Relaxed structures from a DFT study of Cu substituting for Si at the coincidence interface of Si-terminated CoSi2(111) with Si-terminated 3C-SiC(111)

They can include metastable forms and reference structures, such as a clean host or a free molecule. Learned potentials proposed many of the starting structures, and made any amorphous part.

A periodic cell (C52Co36CuSi123), relaxed in r2SCAN with the first 53 atoms held:
212
Lattice="11.2757 0 0 -5.6379 9.765 0 0 0 22.6216" pbc="T T T"
Co 0.56 2.131 0.224
Co 3.724 2.077 0.18
Co 7.621 2.184 0.18
Co 5.58 5.506 0.18
Co -4.067 8.218 0.224
Co 3.518 9.182 0.224
Co -1.726 5.23 0.847
Co 1.977 5.653 0.847
Co -0.24 8.648 0.847
Si 2.005 0.775 1.145
Si 9.608 1.346 1.145
Si 5.312 7.645 1.145
Si 5.624 1.184 1.162
Si 0.259 4.25 1.183
Si 3.857 4.306 1.162
Si 7.444 4.276 1.162
Si -2.081 7.419 1.183
Si 1.834 7.861 1.183
Si 0.004 0 19.827
Si 6.062 1.487 19.945
Si 0.769 2.977 19.949
Si 3.901 3.776 19.945
Si 6.963 4.503 19.945
Si -3.438 7.615 19.949
Si 2.681 8.939 19.949
Si 2.999 0.852 20.002
Si 9.044 2.169 20.002
Si -1.332 5.279 19.962
Si 1.738 5.97 19.962
Si 4.882 6.745 20.002
Si -0.395 8.283 19.962
C -0.994 3.494 20.524
C 2.13 4.197 20.493
C -3.062 5.826 20.493
C 3.115 7.154 20.524
C -2.11 8.883 20.524
C 0.944 9.508 20.493
C 9.593 0.386 20.564
C 1.181 1.268 20.564
C 4.352 2.074 20.629
C 7.309 2.729 20.629
C 5.264 4.963 20.629
C 0.004 6.51 20.604
C 6.151 8.112 20.564
Si 5.642 3.255 22.177
Si 0.004 0 22.281
Si 2.08 3.745 22.298
Si -3.429 6.095 22.298
Si 1.361 9.69 22.298
Si -1.45 3.329 22.35
Si 3.486 6.842 22.35
Si -2.024 9.36 22.35
Si 0.004 6.51 22.529
Si 0.157 2.125 2.618
Si 3.748 2.129 2.609
Si 7.551 2.161 2.614
Si 5.624 5.442 2.612
Si -3.865 8.544 2.618
Si 3.709 8.822 2.625
Si -1.935 5.447 2.994
Si 1.865 5.351 2.991
Si 0.056 8.681 2.996
Co 1.933 0.943 3.392
Co 5.667 1.107 3.434
Co 9.476 1.178 3.413
Co -0.05 4.288 3.447
Co 3.783 4.285 3.425
Co 7.465 4.328 3.441
Co 5.507 7.598 3.415
Co -1.895 7.631 3.458
Co 1.937 7.564 3.456
Si 1.899 3.141 4.214
Si 3.787 0.012 4.318
Si 7.589 0.047 4.257
Si 5.634 3.238 4.25
Si 9.354 3.253 4.329
Si 3.768 6.448 4.324
Si -0.001 6.493 4.317
Si 7.424 6.525 4.258
Si 5.64 9.752 4.294
Si 1.871 1.021 5.739
Si 5.62 1.055 5.774
Si 9.438 1.074 5.774
Si 0.01 4.318 5.768
Si 3.751 4.328 5.76
Si 7.533 4.308 5.775
Si -1.891 7.568 5.779
Si 1.879 7.579 5.785
Si 5.61 7.603 5.772
Co 1.872 3.208 6.433
Co 5.635 3.23 6.52
Co 7.517 6.486 6.544
Co 1.88 9.74 6.542
Co -1.83 3.234 6.606
Co -0.001 6.491 6.573
Co 3.732 6.511 6.598
Co -1.901 9.707 6.591
Co -5.629 9.751 6.657
Si 7.526 2.158 7.244
Si 5.625 5.4 7.237
Si 3.73 2.152 7.268
Si -1.87 5.397 7.369
Si 1.872 5.377 7.401
Si -3.78 8.619 7.414
Si -0.009 8.656 7.368
Si 3.75 8.69 7.415
Si 0.081 2.158 7.477
Si 5.614 3.223 8.798
Cu 1.879 3.364 8.792
Si 7.548 6.399 8.825
Si 0.006 6.495 8.831
Si 1.802 9.76 8.82
Si -1.783 3.213 8.873
Si 3.697 6.569 8.867
Si -1.94 9.642 8.853
Si 5.646 9.723 8.965
Co 5.59 5.412 9.446
Co 3.747 2.066 9.487
Co 7.542 2.167 9.463
Co -1.775 5.335 9.778
Co -3.828 8.454 9.843
Co -0.091 8.626 9.78
Co 3.658 8.821 9.839
Co 1.865 5.587 9.865
Co 0.169 2.071 10.01
Si 3.724 4.249 10.132
Si 5.655 1.119 10.17
Si 0.121 4.288 10.184
Si 7.459 4.327 10.161
Si -1.905 7.477 10.22
Si 1.828 7.698 10.238
Si 2.041 0.885 10.33
Si 9.401 1.248 10.31
Si 5.456 7.489 10.273
Si -1.357 5.295 12.268
Si 1.74 5.948 12.277
Si -3.458 7.634 12.342
Si -0.373 8.302 12.283
Si 0.773 2.958 12.355
Si 3.9 3.779 12.444
Si 2.701 8.964 12.364
Si 3.015 0.801 12.491
Si 6.064 1.499 12.464
Si 9.075 2.215 12.474
Si 6.954 4.515 12.457
Si 4.829 6.781 12.462
Si 0.01 0.063 12.58
C 0.003 6.515 12.93
C -0.93 3.523 13.014
C 2.129 4.212 13.001
C -3.056 5.831 12.995
C 3.064 7.214 13.017
C -2.121 8.815 13.021
C 0.938 9.511 13.004
C 9.553 0.484 13.116
C 1.289 1.285 13.144
C 4.334 2.032 13.073
C 7.359 2.749 13.072
C 5.225 5.021 13.061
C 6.097 8.076 13.082
Si 0.002 6.516 14.848
Si -0.889 3.527 14.91
Si 2.15 4.256 14.909
Si -3.027 5.792 14.905
Si 3.042 7.242 14.909
Si -2.14 8.782 14.913
Si 0.889 9.505 14.913
Si 9.54 0.491 14.99
Si 1.297 1.28 15.004
Si 4.335 2.021 14.961
Si 7.37 2.754 14.96
Si 5.216 5.019 14.951
Si 6.094 8.037 14.971
C 4.786 0.261 15.55
C 8.666 4.023 15.548
C 0.421 4.771 15.517
C 3.471 5.505 15.547
C -1.716 7.026 15.52
C 1.306 7.75 15.517
C 7.803 0.994 15.569
C -0.456 1.776 15.561
C 2.601 2.53 15.578
C 5.641 3.266 15.568
C 6.524 6.276 15.556
C 4.343 8.493 15.553
C -3.873 9.287 15.558
Si -0.46 1.767 17.437
Si 5.642 3.262 17.45
Si 0.421 4.769 17.422
Si -1.716 7.024 17.423
Si 1.306 7.748 17.422
Si 4.349 8.489 17.432
Si -3.878 9.289 17.435
Si 4.765 0.259 17.452
Si 7.798 0.974 17.458
Si 2.586 2.538 17.462
Si 8.678 4.002 17.451
Si 3.482 5.52 17.45
Si 6.543 6.274 17.451
C 0.004 0.004 17.977
C -3.436 7.549 18.05
C 2.621 8.975 18.049
C 3.025 0.801 18.085
C 6.059 1.504 18.064
C 9.078 2.223 18.085
C 0.827 3.018 18.052
C 3.914 3.778 18.066
C 6.953 4.501 18.061
C -1.303 5.272 18.06
C 1.732 6.003 18.059
C 4.821 6.755 18.082
C -0.418 8.266 18.059

A periodic cell (C52Co36CuSi123), relaxed in r2SCAN with the first 53 atoms held:
212
Lattice="11.2757 0 0 -5.6379 9.765 0 0 0 22.6216" pbc="T T T"
Co 0.56 2.131 0.224
Co 3.724 2.077 0.18
Co 7.621 2.184 0.18
Co 5.58 5.506 0.18
Co -4.067 8.218 0.224
Co 3.518 9.182 0.224
Co -1.726 5.23 0.847
Co 1.977 5.653 0.847
Co -0.24 8.648 0.847
Si 2.005 0.775 1.145
Si 9.608 1.346 1.145
Si 5.312 7.645 1.145
Si 5.624 1.184 1.162
Si 0.259 4.25 1.183
Si 3.857 4.306 1.162
Si 7.444 4.276 1.162
Si -2.081 7.419 1.183
Si 1.834 7.861 1.183
Si 0.004 0 19.827
Si 6.062 1.487 19.945
Si 0.769 2.977 19.949
Si 3.901 3.776 19.945
Si 6.963 4.503 19.945
Si -3.438 7.615 19.949
Si 2.681 8.939 19.949
Si 2.999 0.852 20.002
Si 9.044 2.169 20.002
Si -1.332 5.279 19.962
Si 1.738 5.97 19.962
Si 4.882 6.745 20.002
Si -0.395 8.283 19.962
C -0.994 3.494 20.524
C 2.13 4.197 20.493
C -3.062 5.826 20.493
C 3.115 7.154 20.524
C -2.11 8.883 20.524
C 0.944 9.508 20.493
C 9.593 0.386 20.564
C 1.181 1.268 20.564
C 4.352 2.074 20.629
C 7.309 2.729 20.629
C 5.264 4.963 20.629
C 0.004 6.51 20.604
C 6.151 8.112 20.564
Si 5.642 3.255 22.177
Si 0.004 0 22.281
Si 2.08 3.745 22.298
Si -3.429 6.095 22.298
Si 1.361 9.69 22.298
Si -1.45 3.329 22.35
Si 3.486 6.842 22.35
Si -2.024 9.36 22.35
Si 0.004 6.51 22.529
Si 0.163 2.131 2.617
Si 3.751 2.14 2.615
Si 7.553 2.175 2.615
Si 5.621 5.45 2.615
Si -3.867 8.561 2.618
Si 3.714 8.835 2.619
Si 1.869 5.357 2.99
Si -1.929 5.468 2.99
Si 0.066 8.704 2.99
Co 1.935 0.965 3.412
Co 5.673 1.125 3.442
Co 9.478 1.19 3.412
Co -0.048 4.289 3.437
Co 3.78 4.292 3.441
Co 7.469 4.348 3.442
Co 1.947 7.576 3.436
Co 5.511 7.61 3.412
Co -1.895 7.662 3.437
Si 0.003 0 4.298
Si 3.794 0.031 4.325
Si 7.596 0.055 4.259
Si 1.892 3.161 4.259
Si 5.64 3.255 4.253
Si 9.354 3.268 4.325
Si 0.001 6.509 4.262
Si 3.771 6.466 4.323
Si 7.433 6.548 4.259
Si 1.873 1.05 5.768
Si 5.634 1.064 5.781
Si 9.435 1.093 5.769
Si 0.012 4.333 5.757
Si 7.543 4.343 5.782
Si 3.749 4.357 5.781
Si -1.885 7.59 5.756
Si 1.883 7.605 5.756
Si 5.616 7.62 5.768
Co 0.003 6.51 6.45
Co 1.872 3.253 6.548
Co 5.643 3.254 6.523
Co -3.75 6.52 6.548
Co 1.89 9.754 6.548
Co -1.834 3.261 6.599
Co 3.735 6.542 6.598
Co -1.89 9.725 6.599
Co -5.634 9.764 6.658
Si 3.764 2.156 7.241
Si 7.535 2.176 7.241
Si 5.63 5.432 7.239
Si 0.036 2.159 7.425
Si -1.839 5.442 7.395
Si 1.849 5.448 7.395
Si 0.001 8.638 7.395
Si -3.779 8.656 7.425
Si 3.755 8.712 7.425
Si 7.45 0.011 8.831
Si 1.928 3.31 8.832
Si 5.641 3.254 8.797
Si 7.545 6.443 8.831
Cu 0.006 6.509 8.76
Si -1.782 3.259 8.865
Si 3.711 6.589 8.865
Si -1.919 9.68 8.866
Si 0.003 -0.001 8.973
Co 3.762 2.125 9.459
Co 7.559 2.191 9.46
Co 5.604 5.446 9.458
Co -1.823 5.358 9.848
Co 1.915 5.503 9.847
Co -0.08 8.667 9.847
Co 0.188 2.183 9.877
Co -3.836 8.513 9.879
Co 3.658 8.833 9.877
Si 5.679 1.134 10.174
Si 3.787 4.281 10.174
Si 7.459 4.346 10.175
Si 0.089 4.359 10.199
Si -1.901 7.512 10.198
Si 1.825 7.658 10.199
Si 2.036 0.968 10.295
Si 9.425 1.275 10.295
Si 5.465 7.519 10.294
Si 0.767 2.95 12.339
Si -1.364 5.295 12.273
Si 1.741 5.934 12.273
Si -3.462 7.63 12.338
Si -0.365 8.303 12.273
Si 2.706 8.952 12.338
Si 3.013 0.799 12.471
Si 6.069 1.493 12.469
Si 9.084 2.207 12.471
Si 3.902 3.766 12.469
Si 6.954 4.507 12.469
Si 4.828 6.761 12.471
Si 0.004 0.001 12.646
C 0.004 6.51 12.926
C -0.927 3.516 13.013
C 2.127 4.197 13.004
C -3.061 5.829 13.003
C 3.062 7.202 13.013
C -2.124 8.814 13.012
C 0.946 9.506 13.003
C 9.555 0.47 13.116
C 1.274 1.26 13.116
C 4.333 2.02 13.075
C 7.366 2.74 13.075
C 5.226 5.007 13.075
C 6.097 8.037 13.116
Si 0.004 6.51 14.845
Si -0.888 3.52 14.907
Si 2.147 4.247 14.91
Si -3.028 5.787 14.909
Si 3.039 7.234 14.907
Si -2.14 8.778 14.907
Si 0.893 9.498 14.909
Si 9.538 0.483 14.995
Si 1.293 1.267 14.995
Si 4.336 2.01 14.962
Si 7.373 2.747 14.962
Si 5.216 5.01 14.962
Si 6.095 8.016 14.994
C 4.787 0.254 15.548
C 8.669 4.017 15.548
C 0.42 4.766 15.517
C 3.469 5.496 15.549
C -1.715 7.022 15.517
C 1.307 7.744 15.517
C 7.804 0.987 15.572
C -0.455 1.768 15.558
C 2.597 2.518 15.572
C 5.642 3.256 15.571
C 6.525 6.262 15.572
C 4.34 8.485 15.558
C -3.874 9.279 15.558
Si -0.459 1.762 17.436
Si 0.421 4.766 17.422
Si -1.715 7.022 17.422
Si 1.306 7.744 17.422
Si 4.348 8.484 17.436
Si -3.877 9.286 17.436
Si 4.765 0.254 17.451
Si 7.798 0.969 17.459
Si 2.584 2.531 17.459
Si 5.642 3.256 17.451
Si 8.68 3.997 17.451
Si 3.48 5.516 17.451
Si 6.543 6.266 17.459
C 0.004 0 17.977
C 3.026 0.797 18.084
C 6.059 1.5 18.064
C 9.079 2.219 18.084
C 0.827 3.014 18.05
C 3.913 3.772 18.064
C 6.954 4.495 18.064
C -1.303 5.27 18.059
C 1.732 6 18.059
C 4.821 6.75 18.084
C -3.436 7.546 18.05
C -0.417 8.262 18.059
C 2.62 8.972 18.05

A periodic cell (C52Co36CuSi123), relaxed in r2SCAN with the first 53 atoms held:
212
Lattice="11.2757 0 0 -5.6379 9.765 0 0 0 22.6216" pbc="T T T"
Co 0.56 2.131 0.224
Co 3.724 2.077 0.18
Co 7.621 2.184 0.18
Co 5.58 5.506 0.18
Co -4.067 8.218 0.224
Co 3.518 9.182 0.224
Co -1.726 5.23 0.847
Co 1.977 5.653 0.847
Co -0.24 8.648 0.847
Si 2.005 0.775 1.145
Si 9.608 1.346 1.145
Si 5.312 7.645 1.145
Si 5.624 1.184 1.162
Si 0.259 4.25 1.183
Si 3.857 4.306 1.162
Si 7.444 4.276 1.162
Si -2.081 7.419 1.183
Si 1.834 7.861 1.183
Si 0.004 0 19.827
Si 6.062 1.487 19.945
Si 0.769 2.977 19.949
Si 3.901 3.776 19.945
Si 6.963 4.503 19.945
Si -3.438 7.615 19.949
Si 2.681 8.939 19.949
Si 2.999 0.852 20.002
Si 9.044 2.169 20.002
Si -1.332 5.279 19.962
Si 1.738 5.97 19.962
Si 4.882 6.745 20.002
Si -0.395 8.283 19.962
C -0.994 3.494 20.524
C 2.13 4.197 20.493
C -3.062 5.826 20.493
C 3.115 7.154 20.524
C -2.11 8.883 20.524
C 0.944 9.508 20.493
C 9.593 0.386 20.564
C 1.181 1.268 20.564
C 4.352 2.074 20.629
C 7.309 2.729 20.629
C 5.264 4.963 20.629
C 0.004 6.51 20.604
C 6.151 8.112 20.564
Si 5.642 3.255 22.177
Si 0.004 0 22.281
Si 2.08 3.745 22.298
Si -3.429 6.095 22.298
Si 1.361 9.69 22.298
Si -1.45 3.329 22.35
Si 3.486 6.842 22.35
Si -2.024 9.36 22.35
Si 0.004 6.51 22.529
Si 0.146 2.136 2.622
Si 3.736 2.142 2.614
Si 7.54 2.172 2.615
Si 5.609 5.452 2.613
Si -3.871 8.558 2.624
Si 3.699 8.829 2.626
Si 1.842 5.364 2.994
Si -1.955 5.454 2.992
Si 0.037 8.703 2.996
Co 1.918 0.966 3.409
Co 5.655 1.126 3.44
Co 9.463 1.187 3.414
Co 3.758 4.299 3.435
Co 7.444 4.339 3.446
Co 5.498 7.609 3.412
Co -0.069 4.295 3.453
Co -1.906 7.641 3.455
Co 1.916 7.58 3.455
Si 3.772 0.025 4.314
Si 7.573 0.06 4.261
Si 1.873 3.163 4.252
Si 5.614 3.254 4.252
Si 9.328 3.262 4.333
Si -0.02 6.504 4.314
Si 3.75 6.472 4.317
Si 7.412 6.539 4.259
Si 5.623 9.763 4.295
Si 1.841 1.046 5.761
Si 5.608 1.073 5.774
Si 9.403 1.089 5.773
Si -0.033 4.327 5.776
Si 7.504 4.329 5.78
Si 3.727 4.351 5.769
Si -1.912 7.587 5.771
Si 1.853 7.61 5.777
Si 5.591 7.62 5.767
Co 5.615 3.248 6.525
Co 1.836 3.253 6.533
Co 7.501 6.513 6.546
Co 7.492 -0.001 6.552
Co 9.394 3.247 6.612
Co -0.027 6.505 6.57
Co 3.706 6.539 6.59
Co -1.918 9.723 6.582
Co 5.613 9.762 6.657
Si 3.722 2.154 7.211
Si 5.601 5.427 7.228
Si 7.497 2.173 7.311
Si -0.001 2.161 7.419
Si -1.897 5.412 7.365
Si 1.849 5.426 7.357
Si -3.802 8.654 7.42
Si -0.031 8.666 7.362
Si 3.716 8.713 7.424
Si 7.406 0.007 8.834
Si 1.881 3.306 8.812
Si 5.605 3.261 8.811
Si 7.512 6.444 8.821
Si -0.032 6.49 8.822
Si 9.408 3.225 8.875
Si 3.681 6.59 8.857
Si -1.938 9.68 8.857
Si 5.601 9.755 8.967
Co 3.686 2.155 9.407
Co 5.577 5.458 9.437
Co 7.485 2.165 9.584
Co -1.83 5.358 9.766
Co 1.846 5.507 9.768
Co -0.12 8.574 9.775
Co 0.151 2.167 9.865
Co -3.881 8.512 9.868
Co 3.616 8.828 9.876
Si 3.75 4.294 10.148
Cu 5.565 1.11 10.218
Si 0.051 4.334 10.207
Si 7.416 4.359 10.179
Si -1.966 7.5 10.21
Si 1.802 7.643 10.209
Si 2.017 0.959 10.293
Si 9.403 1.256 10.317
Si 5.423 7.519 10.287
Si 0.777 2.954 12.341
Si -1.351 5.291 12.279
Si 1.744 5.942 12.271
Si -3.449 7.625 12.349
Si -0.362 8.3 12.258
Si 2.722 8.952 12.324
Si 3.025 0.801 12.447
Si 6.128 1.507 12.403
Si 3.915 3.777 12.438
Si 9.1 2.207 12.477
Si 6.966 4.512 12.469
Si 4.836 6.762 12.467
Si 0.024 0.004 12.635
C 0.009 6.513 12.923
C 4.365 2.022 13.023
C -0.914 3.518 13.014
C 2.138 4.204 12.988
C -3.045 5.828 13.003
C 3.07 7.202 13.006
C -2.114 8.818 13.004
C 0.962 9.509 12.971
C 9.572 0.467 13.112
C 1.289 1.265 13.113
C 7.389 2.751 13.082
C 5.235 5.01 13.069
C 6.109 8.036 13.111
Si 0.011 6.513 14.844
Si 4.356 2.01 14.932
Si -0.878 3.521 14.91
Si 2.157 4.251 14.9
Si -3.016 5.787 14.912
Si 3.047 7.235 14.902
Si -2.131 8.782 14.9
Si 0.903 9.504 14.891
Si 9.55 0.482 14.989
Si 1.303 1.269 14.988
Si 7.385 2.751 14.961
Si 5.224 5.011 14.955
Si 6.104 8.017 14.99
C 4.799 0.257 15.534
C 0.43 4.768 15.513
C 3.476 5.498 15.543
C -1.707 7.026 15.515
C 1.314 7.748 15.508
C 7.813 0.988 15.564
C -0.445 1.769 15.555
C 2.613 2.519 15.553
C 5.65 3.257 15.562
C 8.68 4.019 15.551
C 6.534 6.262 15.567
C 4.349 8.484 15.554
C -3.865 9.281 15.553
Si 4.772 0.257 17.444
Si -0.453 1.762 17.434
Si 2.593 2.531 17.45
Si 5.646 3.256 17.446
Si 0.427 4.767 17.42
Si 3.485 5.516 17.448
Si -1.71 7.024 17.421
Si 1.311 7.747 17.417
Si 4.353 8.484 17.433
Si -3.871 9.287 17.432
Si 7.804 0.969 17.455
Si 8.685 3.998 17.453
Si 6.548 6.266 17.457
C 0.009 0 17.975
C 0.834 3.014 18.045
C -3.431 7.546 18.048
C 2.624 8.973 18.047
C 3.031 0.798 18.079
C 6.064 1.501 18.06
C 9.084 2.219 18.082
C 3.917 3.773 18.061
C 6.958 4.495 18.062
C -1.297 5.271 18.058
C 1.736 6.002 18.056
C 4.825 6.75 18.082
C -0.413 8.265 18.055

A slab (C52Co36CuSi123, net moment 1 μB), relaxed in r2SCAN with the first 53 atoms held:
212
Lattice="11.2757 0 0 -5.6379 9.765 0 0 0 33.52" pbc="T T F"
Si 0.004 0 13.895
Si 6.061 1.487 14.012
Si 0.769 2.977 14.017
Si 3.901 3.776 14.012
Si 6.963 4.503 14.012
Si -1.332 5.278 14.03
Si 1.738 5.97 14.03
Si -3.438 7.615 14.017
Si -0.395 8.283 14.03
Si 2.681 8.939 14.017
Si 2.999 0.852 14.07
Si 9.044 2.168 14.07
Si 4.882 6.745 14.07
C 9.593 0.386 14.632
C 1.181 1.268 14.632
C -0.994 3.494 14.591
C 2.13 4.197 14.561
C -3.062 5.826 14.561
C 3.115 7.154 14.591
C 6.151 8.112 14.632
C -2.11 8.883 14.591
C 0.944 9.508 14.561
C 4.352 2.074 14.696
C 7.309 2.729 14.696
C 5.264 4.963 14.696
C 0.004 6.51 14.671
Si 5.642 3.255 16.244
Si 0.004 0 16.348
Si -1.45 3.329 16.417
Si 2.08 3.745 16.365
Si -3.429 6.095 16.365
Si 3.485 6.842 16.417
Si -2.024 9.36 16.417
Si 1.361 9.69 16.365
Si 0.004 6.51 16.596
Co 0.56 2.131 16.913
Co 3.724 2.077 16.869
Co 7.621 2.183 16.869
Co 5.58 5.505 16.869
Co -4.067 8.218 16.913
Co 3.518 9.182 16.913
Co -1.726 5.23 17.536
Co 1.977 5.653 17.536
Co -0.24 8.648 17.536
Si 2.005 0.775 17.835
Si 9.608 1.346 17.835
Si 5.312 7.645 17.835
Si 5.624 1.184 17.851
Si 0.259 4.25 17.872
Si 3.857 4.306 17.851
Si 7.444 4.276 17.851
Si -2.081 7.419 17.872
Si 1.834 7.861 17.872
Si -0.001 -0.001 6.504
Si 3.037 0.752 6.504
Si 6.074 1.502 6.512
Si 9.109 2.252 6.503
Si 0.878 3.01 6.504
Si 3.914 3.759 6.513
Si 6.946 4.509 6.514
Si -1.298 5.26 6.5
Si 1.74 6.007 6.501
Si 4.777 6.758 6.506
Si -3.462 7.508 6.505
Si -0.429 8.264 6.5
Si 2.599 9.009 6.505
C 9.538 0.496 7.092
C 1.301 1.254 7.092
C 4.338 2.002 7.103
C 7.377 2.755 7.103
C -0.861 3.506 7.087
C 2.179 4.26 7.102
C 5.214 5.01 7.108
C -3.026 5.757 7.105
C 0.006 6.51 7.09
C 3.041 7.257 7.093
C 6.081 8.011 7.093
C -2.161 8.764 7.091
C 0.868 9.514 7.103
Si 9.538 0.494 8.994
Si 1.3 1.259 8.994
Si 4.335 2.005 9.007
Si 7.377 2.75 9.007
Si -0.864 3.506 8.991
Si 2.174 4.265 9.006
Si 5.214 5.011 9.01
Si -3.023 5.756 9.007
Si 0.005 6.51 8.994
Si 3.04 7.258 8.995
Si 6.084 8.012 8.995
Si -2.161 8.765 8.994
Si 0.865 9.511 9.006
C 4.766 0.251 9.623
C 7.804 0.992 9.617
C -0.443 1.754 9.596
C 2.599 2.514 9.617
C 5.641 3.255 9.615
C 8.682 3.998 9.622
C 0.434 4.76 9.608
C 3.479 5.516 9.624
C 6.522 6.261 9.618
C -1.725 7.013 9.61
C 1.305 7.757 9.61
C 4.345 8.502 9.597
C -3.891 9.274 9.597
Si 4.756 0.255 11.525
Si 7.801 0.972 11.515
Si -0.453 1.754 11.487
Si 2.584 2.526 11.515
Si 5.642 3.255 11.508
Si 8.683 3.988 11.525
Si 0.425 4.761 11.507
Si 3.487 5.523 11.526
Si 6.54 6.268 11.516
Si -1.722 7.02 11.508
Si 1.308 7.75 11.508
Si 4.352 8.493 11.488
Si -3.887 9.284 11.487
C 0.004 0 12.041
C 3.018 0.794 12.146
C 6.059 1.5 12.124
C 9.085 2.214 12.146
C 0.829 3.007 12.113
C 3.913 3.772 12.123
C 6.954 4.494 12.123
C -1.302 5.266 12.13
C 1.734 6.001 12.131
C 4.822 6.758 12.146
C -3.442 7.547 12.114
C -0.421 8.264 12.131
C 2.624 8.977 12.114
Si 0.161 2.145 19.319
Si 3.759 2.139 19.302
Si 7.552 2.185 19.304
Si 5.618 5.448 19.302
Si -3.856 8.56 19.315
Si 3.709 8.831 19.316
Si 1.878 5.368 19.681
Si -1.921 5.471 19.682
Si 0.066 8.708 19.683
Co 1.946 0.965 20.087
Co 5.683 1.14 20.131
Co 9.477 1.2 20.08
Co 3.788 4.28 20.128
Co 7.459 4.355 20.128
Co 5.507 7.605 20.085
Co -0.036 4.305 20.153
Co 1.942 7.582 20.155
Co -1.887 7.661 20.155
Si 0.004 0.003 20.903
Si 7.598 0.067 20.927
Si 1.905 3.165 20.935
Si 7.43 6.544 20.93
Si 3.814 0.051 20.993
Si 5.643 3.261 20.969
Si 9.342 3.279 20.982
Si 3.776 6.446 20.992
Si 0.009 6.512 21.001
Si 1.896 1.065 22.443
Si 9.426 1.108 22.434
Si 5.615 7.601 22.441
Si 5.66 1.102 22.477
Si 0.006 4.33 22.484
Si 3.772 4.327 22.475
Si 7.511 4.343 22.473
Si -1.876 7.607 22.483
Si 1.905 7.594 22.486
Co 0.009 0.002 23.204
Co 7.549 0.007 23.203
Co 1.883 3.239 23.214
Co -1.881 3.267 23.246
Co -3.764 6.526 23.211
Co 3.784 0.007 23.264
Co 5.649 3.258 23.255
Co 0.008 6.512 23.254
Co 3.764 6.494 23.257
Si 0 2.17 24.015
Si 3.764 2.177 24.034
Si 7.533 2.168 24.026
Si -1.88 5.438 24.008
Si 1.882 5.413 24.05
Si 5.646 5.431 24.034
Si -3.752 8.691 23.985
Si 0.032 8.683 24.005
Si 3.774 8.676 24.015
Si 0.013 0.001 25.516
Si 7.537 0.002 25.518
Si -1.866 3.259 25.541
Si 1.888 3.257 25.529
Si 7.514 6.504 25.533
Si 3.778 0.019 25.57
Si 5.65 3.257 25.56
Si 0.028 6.503 25.555
Si 3.765 6.507 25.551
Co 0.001 2.159 26.298
Co 3.767 2.192 26.32
Co 7.539 2.16 26.308
Co -1.876 5.406 26.278
Co 1.898 5.412 26.346
Co 5.645 5.422 26.323
Co -3.771 8.692 26.253
Co 0.049 8.699 26.275
Co 3.775 8.7 26.299
Si 1.874 1.107 26.933
Si 7.52 4.312 26.95
Si 5.621 7.604 26.93
Si 5.666 1.11 26.952
Si 9.41 1.088 26.968
Si 0.015 4.309 26.956
Si 3.773 4.346 27
Cu -1.865 7.606 26.955
Si 1.93 7.598 26.954
